Simulation summary

LDA run on PbFCl-type ZrOS, -2.4% (110) biaxial strain finished: calculated band gap = 0.63 eV
r²SCAN run on monoclinic In7P5As2 (C2, No. 5), C2 ordered phase, 48% dissimilar pairs finished: calculated band gap = 0.75 eV
GGA-PBE run on rhombohedral Hf2Ti2C3N (R-3m, No. 166), +3% [0001] uniaxial strain finished: calculated band gap = 0.00 eV
GFN1-xTB (tight binding) run on wurtzite BN, -0.75% (0001) biaxial strain finished: calculated band gap = 9.58 eV [expt.: unstrained BN (hexagonal, P63/mmc): band gap = 5.97 eV (single crystal)]
LDA run on ZnGeO3 ilmenite finished: calculated band gap = 2.07 eV
HSE06@PBE run on wurtzite ZnS, (0001) biaxial strain, ε_∥ = -2.4%, ε_⊥ = 0 finished: calculated band gap = 3.62 eV [expt.: unstrained ZnS (2H, P63mc): band gap = 3.91 eV (2 K, gap at Gamma)]
HSE run on hexagonal GaInO3 (P6_3/mmc, No. 194), same cell size and shape as ScInO3 finished: calculated band gap = 2.18 eV [expt.: unstrained GaInO3 (β-Ga2O3 type, C2/m): band gap = 3.3 eV (approximate)]
PBE+D3(BJ) run on monoclinic LiBi8InTe14 (P2/m, No. 10), -4.5% strain along [010], no Poisson relaxation finished: calculated band gap = 0.00 eV